Simulation summary

a single hydrogen atom on the (110) face of silver was studied in r2SCAN+rVV10, where its nearest Ag neighbor distance in the transition-state geometry of the most favorable hop equals 1.84 Å, its height h at the TS of the most favorable hop, above the top atom of the clean surface equals 0.38 Å, its Bader charge at the saddle point for the most favorable hop equals -0.23 e and its Hirshfeld spin moment (absolute value) of the diffusing adatom at the top of the lowest hopping barrier equals 0.00 μB.